A (0001)-oriented film of Ir3Rh (about 11 Å thick) was studied in HSE06, where its work function equals 5.62 eV.
Within HSE06, Al2LaPd5(100) in #139 (10.4 Å film) is found to have a work function of 4.06 eV.